Simulation summary

r²SCAN run on (010)-oriented K2PdAs2S5 surface (Cmcm) (remark: perhaps lowered by a distortion) finished: γ_surf = 0.16 J m-2
r²SCAN run on (100)-oriented MnFe4Ga surface (P-1) finished: γ_surf = 2.00 J m-2
r²SCAN run on ScMnCo2 (Fm-3m), (110) surface finished: γ_surf = 1.92 J m-2
r2SCAN+rVV10 run on (100)-oriented Be3Se2S surface (Cmc21) finished: γ_surf = 0.66 J m-2
r2SCAN+rVV10 run on CdSiP2 (Pca21), (110) surface finished: γ_surf = 0.90 J m-2
r²SCAN run on Li2NH (lithium imide) (Pnma), (301) facet finished: γ_surf = 0.51 J m-2
r²SCAN run on ScZr3N5 (Cm), (101) surface finished: γ_surf = 1.40 J m-2
r²SCAN run on (100)-oriented ZrW2 surface (Fd-3m) finished: γ_surf = 3.26 J m-2
r²SCAN run on (104)-oriented Ca8As2S5 surface (C2/m) (remark: may be polar) finished: γ_surf = 0.61 J m-2
r²SCAN run on (301)-oriented TiPd12 surface (Im-3) finished: γ_surf = 1.76 J m-2
r²SCAN run on (021)-oriented Ta4CN3 surface (C2) finished: γ_surf = 3.08 J m-2
r²SCAN run on Pt2Ge (I4/mmm), (001) surface finished: γ_surf = 1.20 J m-2
r²SCAN run on BeAl2O4 (beryllium aluminum oxide) (R-3), (01-12) facet finished: γ_surf = 1.66 J m-2
r²SCAN run on (213)-oriented Fe3Te4 surface (I-42m) finished: γ_surf = 0.20 J m-2
r2SCAN+rVV10 run on SbSBr (Pnma), (201) surface finished: γ_surf = 0.23 J m-2
r2SCAN+rVV10 run on (10-1)-oriented Ac2MgZrTe6 surface (P21/c) finished: γ_surf = 0.57 J m-2
r²SCAN run on (111)-oriented Be2GaGeSiN5 surface (C222) (remark: may be polar) finished: γ_surf = 2.60 J m-2
r2SCAN+U run on (11-20)-oriented Ca4Fe14O25 surface (R32) (remark: may be polar) finished: γ_surf = 1.20 J m-2
r²SCAN run on (213)-oriented Mg8Ga11Sn8As27 surface (I-4) (remark: may be polar) finished: γ_surf = 0.72 J m-2
r²SCAN run on TlCd2O2(BO3) (P2/m), (111) facet finished: γ_surf = 0.69 J m-2
r²SCAN run on ErIr2Al3 (P6/mmm), (20-21) surface finished: γ_surf = 1.70 J m-2
r²SCAN run on (110)-oriented Ru4Pt2Ga7 surface (I4/mmm) finished: γ_surf = 1.39 J m-2
PBEsol run on (113)-oriented ScPt5Si surface (P4/mmm) finished: γ_surf = 2.14 J m-2
r²SCAN run on (120)-oriented ordered In0.25Al0.75P surface (Pmn21) finished: γ_surf = 0.85 J m-2
r²SCAN run on (211)-oriented La2Th2Ge3 surface (I213) finished: γ_surf = 1.11 J m-2
r²SCAN run on (131)-oriented Y2Zn3 surface (Cmcm) finished: γ_surf = 1.12 J m-2
r²SCAN run on (60-1)-oriented Fe8Ga surface (C2/m) finished: γ_surf = 2.35 J m-2
r²SCAN run on MgSO4 (I41/a), (112) surface finished: γ_surf = 0.11 J m-2
r²SCAN run on (110)-oriented NiIr2 surface (Immm), non-spin-polarized finished: γ_surf = 2.32 J m-2
r²SCAN run on Fe2Rh3Pd (P4/mmm), (103) surface finished: γ_surf = 2.05 J m-2
r²SCAN run on (0001)-oriented Ti2Nb3N6 surface (P63/mcm) finished: γ_surf = 2.23 J m-2
r²SCAN run on D019 Fe3Ge (P63/mmc), (10-10) surface finished: γ_surf = 1.47 J m-2